First-principles data

[r2SCAN+rVV10] Pca2_1 HfO₂:Mo with 6.25% Mo and 3.12% charge-compensating vacancies, both on the cation sublattice, zero stress, one Hf₂₉Mo₂O₆₄ SQS supercell, coherent switching path through the t-phase (remark: this method missed its lab check; the tetragonal structure is distorted; real films switch at far lower fields): intrinsic Ec from the steepest slope of the path (forward) = 19.0 MV/cm, intrinsic switching field from the maximum slope of the energy path, backward = 12.4 MV/cm
[HSE] H-decorated O vacancy near the interface of amorphous HfO₂ on amorphous InGa₃Zn₂O₈, 1.0 Å from interface 1 on the amorphous HfO₂ side (remark: one site in one model; one charge is only metastable; the passivant doesn't stay bonded at the defect; includes a wider rearrangement of the stack; this method missed its lab check): defect level (+3/+1) above EV of a-InGa₃Zn₂O₈ = 3.48 eV
[B2GP-PLYP-D3(BJ)//ωB97X-D3(BJ)] gaseous AuCl3, name: gold trichloride (remark: not checked against measurements): IP_ad (cation rearranges during geometry optimization) = 10.12 eV, vertical electron affinity (VEA) = 4.09 eV, adiabatic electron affinity = 4.45 eV, negative-ion vertical detachment energy = 4.72 eV
[LAK + Boltzmann transport with a constant relaxation time] pyrite-type Bi₂Pt, at the r2SCAN equilibrium geometry (remark: the same calculation in r2SCAN missed its lab check on Hall coefficients for a constant mean free path; without dispersion, so weakly bound layers or chains may lie too far apart; the mean Hall coefficient's sign depends on the scattering that is assumed): low-field Hall coefficient R0 at T = 295 K = -5.40 ×10⁻¹⁰ m³/C
[LDA on r2SCAN+rVV10 geometries] orthorhombic (Pca2_1) Hf₀.₅Zr₀.₅O₂(001) ferroelectric capacitor with Mo(110) electrodes at zero bias, 8 cation planes thick, ordered alloy, bcc Mo strained to fit the film, abrupt single-domain model, polarization counted from cubic fluorite, with Ta in place of all the outermost cations and 1/2 O added for each outermost cation at its top interface, polarized away from the top interface (remark: the same calculation in HSE06 missed its lab check): Φn (P pointing away from the interface) = 1.71 eV, Schottky barrier for electrons ΦBn (P toward the contact) = 1.17 eV, Φp (P pointing away from the interface) = 2.30 eV, hole SBH at the interface on the head side of the polarization vector = 2.84 eV
[r2SCAN with HSE06 band edges] zinc-blende GeSi (F-43m), Na on Ge's site, with the pure elements as reservoirs (remark: not converged with the cell's size; not checked against measurements): energy of defect formation with the Fermi level at the gap centre = 4.04 eV, q minimizing the formation energy E_f(q) at EF = Eg/2 above the VBM = -1 e
[PBE0-D3(BJ)/SMD//B3LYP-D4] aqueous reaction H3PO4 + [In(OH)3(NH2)]⁻ → NH3 + [P(O)(OH)2(OIn(OH)3)]⁻, pure water as a continuum only, non-dissociated solutes at 1 mol/L (remark: checked against only a few measurements): Gibbs free energy of reaction at 25 °C = -114.8 kJ mol⁻¹
[ωB97M-V//ωB97X-D3(BJ)] gaseous SiMe2(CF3), name: dimethyl(trifluoromethyl)silicon: E(cation//cation) − E(cation//neutral) = -1.06 eV, energy change on structural relaxation of the anion after vertical electron attachment = -0.69 eV
[r2SCAN+rVV10] amorphous SiO2 with 4.1 OH per nm², reaction O-H* + RuO4 → O-RuO3(OH)* at a full inhibitor layer of trimethoxy(phenyl)silane (bound by SiPh(OMe)3 + H* → SiC8H11O2* + CH4O; 2.1 per nm²), less one molecule per cell,, 1.45 nm² cell (remark: not checked against measurements; one patch of a glass that a learned potential made; the reference layer relaxed to a lower form; the slab has a lower form): reaction energy to the adsorbed products, relative to the separated reactants = 0.86 eV
[r2SCAN-D4//ωB97X-D3(BJ)] gas-phase dissociation ZrCpH → ZrCp + H (remark: not checked against measurements; a ground state's spin is unsure): dissociation energy at 0 K = 3.06 eV
[RPBE on r2SCAN+rVV10 geometries] single Li atom on freestanding pristine monolayer 1T-HfSe₂ (remark: the same calculation in r2SCAN+rVV10 missed its lab check): adsorption energy at the most stable site, relative to the isolated atom (positive = bound) = 2.44 eV
[r²SCAN] Y_i in amorphous Ru₅₀Ta₅₀, seeded in the largest open-volume sites and relaxed, site-averaged (remark: not checked against measurements; a learned potential made the glass): solution energy referenced to bulk Y = 0.98 eV, insertion energy at the transition state of the easiest hop, with respect to bulk Y = 2.99 eV
[r²SCAN] sinoite (N₂OSi₂), interstitial H next to a vacancy on the N sublattice, charge -2, atom: Si with 1 H at 1.56 Å, 1 O at 1.78 Å, 2 N at 1.93 to 2.01 Å and 2 Si at 2.35 to 2.38 Å, 1.1 Å from the defect: ground-state Bader charge of Si = 2.65 e, Bader charge difference Δq of Si (defective minus pristine crystal) = -0.48 e
[GGA-PBEsol] Ca-substituted perovskite BaTiO₃ (1 Ca on Ba sites per 8 formula units), stress-free, space group Cm, pseudocubic axes a ≤ b ≤ c, single domain at 0 K and fixed strain (remark: the same calculation in r2SCAN+rVV10 missed its lab check; functionals disagree over twofold along one direction; functionals give different space groups; the cell is polar, so this may be a frozen ferroelectric's response): mean static relative permittivity = 93.7, a-axis static dielectric constant = 119, static permittivity in the b direction = 119, static dielectric constant along c = 43.1
[r²SCAN] amorphous InGaZnO₄ with a low mass density of 5.53 g cm⁻³, H atom (of a hydroxyl; nearest O at 0.970 and 2.24 Å; its O has In at 2.19 Å (which has 5 O), In at 2.30 Å (6 O)) at interstitial H (charge -1; as a hydroxyl; nearest metals In at 2.5 Å, In at 2.7 Å, Ga at 2.9 Å, In at 3.0 Å and Ga at 3.0 Å) (remark: such values missed their lab check, which had only other elements; a learned potential made the glass; it may ionize in a larger cell; metals trap two of the electrons, and in HSE06 such forms are almost never as stable as charge +1): C_Q(²H) = 0.291 MHz, EFG asymmetry parameter η = 0.07
[r²SCAN] Cu (Fm-3m), interstitial P (remark: a host atom left its site as it relaxed): relaxation volume in a 216-site supercell = 22.5 Å3, shortest defect–Cu distance = 2.06 Å, Bader charge of the P defect atom = -0.44 e
[HSE06+D3(BJ)] O dangling bond (backed by one Si) near the interface of amorphous SiO₂ on monolayer MoS₂, 0.5 Å from interface 1 on the amorphous SiO₂ side (remark: one site in one model; shallow levels aren't counted; includes a wider rearrangement of the stack): most stable charge state for EF at the valence band maximum of monolayer MoS₂ = 1 e, energetically favored charge state for a Fermi energy at the bottom of the conduction band of single-layer MoS₂ = -1 e
[DD-r2SCAN + one-dimensional multiphonon theory with HSE06 coupling] β-Ga2O3 (C2/m), Cr on Ga's site, on the Ga site with 4 O neighbours at a mean 1.84 Å, net spin 1 μB at charge +2 and 2 μB at charge +1, in a metastable form at charge +1 (remark: the host also self-traps holes; from an extrapolated curve; the repulsion is overstated; such values missed their lab check badly, and real capture can be far faster): σp (direct multiphonon, 300 K, q = +1) = 3.4e-21 cm²
[DD-PBE0] interstitial O in amorphous In-Ga-Zn-O with an In:Ga:Zn atomic ratio of 1:2:1, at a site where it rests at charge 0 as a peroxide ion, with O bonded to Ga at 1.91 Å, Zn at 1.94 Å, and O bonded to Ga at 1.87 Å, Fermi level at the conduction band minimum, against ½O2 (remark: a learned potential made the glass; not checked against measurements, and a related check on crystals missed; a single hole may be bound too weakly; one site in one model): formation energy in charge state -1 = -0.37 eV
[harmonic transition-state theory on RPBE//rev-vdW-DF2] reaction SiH3Cl* → SiH3* + Cl* on Si-terminated C54-TiSi2(111) precovered with 10.3 Cl per nm², 1.36 nm² surface supercell (remark: the layer has a lower arrangement that the search missed; the barrier may be too high, as the path starts above the reactants' lowest state; the surface itself rearranges; counts from the reactant's rearranged layer; the top may be too high, as its layer is in a higher form than the reactant's; may include a further rebuilding of the surface): log10 of the reactive sticking coefficient at 300 °C, neglecting site blocking by the layer = -34.9
[GGA-PBEsol] WSi2 (I4/mmm), C11b structure, in tension along [001], other stresses relaxed (remark: past the first instability in r2SCAN): tensile stress (true) at 10% extension = 32.2 GPa, tensile stress (true) at 12.5% extension = 34.9 GPa, tensile stress (true) at 15% extension = 36.3 GPa, tensile stress (true) at 17.5% extension = 37.0 GPa, tensile stress (true) at 20% extension = 36.4 GPa, tensile stress (true) at 22.5% extension = 35.4 GPa
[r²SCAN] amorphous In-Ga-Zn oxide (In:Ga:Zn = 1:3:6), O atom (bonded to 2 Ga; 3.86 Å from the defect) at an O vacancy holding one H (charge -1; as H on metal; the missing O was bonded to 2 Ga and 1 Zn; nearest metals Ga at 1.8 Å, Zn at 2.0 Å, Ga at 2.4 Å, Zn at 2.5 Å and Zn at 3.1 Å) (remark: not checked against measurements; a learned potential made the glass; it may ionize in a larger cell; metals trap two of the electrons, and in HSE06 such forms are almost never as stable as charge +1; without the cell's charged background, about 0.2 eV higher per unit of positive charge; with the core hole its sign may differ): initial-state oxygen 1s core-electron binding energy minus its mean value in the film without defects = -0.58 eV, O 1s binding energy shift in the initial-state approximation, relative to the same atom without the defect = 0.10 eV
[ωB97M-V/SMD//B3LYP-D4 with 12 explicit outer waters plus a DLPNO-CCSD(T) correction found without them] reaction [HfCl(OH)(H₂O)₆]²⁺ ⇌ [HfCl(OH)₂(H₂O)₄]⁺ + H₂O + H⁺ in aqueous solution (remark: the same calculation in ωB97M-V/SMD missed its lab check; the method's mean absolute error on like measurements is 1.9 log units): acidity constant pK_a at 25 °C = 0.3
[PBE0-D3(BJ)] gaseous Mg(NHtBu)2: total dipole moment = 0.11 D, HOMO energy, E_HOMO = -5.67 eV, computed HOMO-LUMO energy gap = 5.02 eV, vibrational zero-point energy = 719.0 kJ mol⁻¹, S° at T = 298 K = 514 J/(mol K), strongest infrared absorption peak, harmonic wavenumber = 1251 cm-1
[rev-vdW-DF2] atomic O adsorbate/Ir(111) system: net charge of the adsorbed species by Bader analysis = -0.77 e, adsorbate-induced work function change, one adsorbate per 1.03 nm² = 0.06 eV, highest unscaled harmonic adsorbate frequency ω_max = 492 cm-1
[transition-state theory with Eckart tunneling on r2SCAN-D4//ωB97X-D3(BJ)] gas-phase reaction HfCl4 + cyclo[OSiH2OSiH2] → Hf(OSiH2OSiH2Cl)Cl3, second reactant: a molecular model of a siloxane ring of two Si; surface modeled: silica (remark: not checked against measurements; overstated, as the saddle lies below the reactants): log10 rate constant (cm3 molecule-1 s-1, 100 °C, high-P limit) = -9.6, log10 rate constant (cm3 molecule-1 s-1, 200 °C, high-P limit) = -9.8, log10 rate constant (cm3 molecule-1 s-1, 300 °C, high-P limit) = -10.2, log10 rate constant (cm3 molecule-1 s-1, 400 °C, high-P limit) = -10.7
[LAK + Boltzmann transport with a constant mean free path] TaCoB2 (Pnma), r2SCAN structure, axes b < a < c (remark: not checked against measurements): transverse orbital magnetoresistance Δρ/ρ at Bλ = 100 T nm (averaged over three axes) = 2.9 %, transverse orbital magnetoresistance Δρ/ρ at Bλ = 1000 T nm (averaged over three axes) = 90 %, longitudinal Lorentz-force magnetoresistance Δρ/ρ0 (three-axis mean, B × mean free path = 100 T nm) = 0.90 %, longitudinal Lorentz-force magnetoresistance Δρ/ρ0 (three-axis mean, B × mean free path = 1000 T nm) = 15 %
[r2SCAN+rVV10] Si(100)-(2×1):F with one F per dimer atom, etch step (*Si)SnF3 + *Si-F → *Si + *Si + SnF4(g) (SnF4 leaving, with a neighbour's F; once the site has reacted with 2 F2; Sn in place of the reacting Si atom), 1.18 nm² supercell (remark: this method missed its lab check on desorption; may include the relief of strain in an etched pit): reaction energy E_rxn with the separated products as the final state = 3.20 eV
[optB86b-vdW on r2SCAN geometries] cubic CoSi₂ (Fm3̄m), W diffusion by exchange with a vacancy, substitutional on the Co site, paired with V_Co (remark: not checked against measurements): vacancy–solute binding energy, positive for attraction = 0.85 eV
[r2SCAN+rVV10//rev-vdW-DF2] SiH₂F₂ adsorbed on Si-terminated IrSi(011) (axes b < a < c) (remark: the same calculation in rev-vdW-DF2 missed its lab check; some starts fell apart, so it may be short-lived): chemisorption or physisorption energy (negative if bound) = -0.34 eV, ΔEf (vs. HF(g), SiH₄(g), H₂(g)) = -2.95 eV
[vdW-DF2] BF₃ adsorption complex on clean Rh(111), molecular adsorption, coverage 1.01 nm⁻² (remark: the same calculation in r2SCAN+rVV10 missed its lab check): E_slab+ads − E_slab − E_ads,free = -0.21 eV
[HSE06-D3(BJ)//r2SCAN+rVV10] amorphous Si₃N₄ surface with 4.3 NH₂ nm⁻² and 4.3 NH nm⁻², reaction N-H* + Ru(cymene)(chd) → N-Ru(cymene)(chd·H)* (Ru(cymene)(chd) = (1,3-cyclohexadiene)(p-cymene)ruthenium) at a full inhibitor layer of acetic acid (bound by AcOH + NH2* → C2H3O2* + NH3; 4.3 per nm²), less one molecule per cell,, 1.16 nm² surface unit cell (remark: not checked against measurements; a spectator ligand has slipped on or left its metal; its edge-sharing tetrahedra may be unusually reactive; one patch of a glass that a learned potential made; the slab has a lower form): reaction energy to the adsorbed products, relative to the separated reactants = 0.39 eV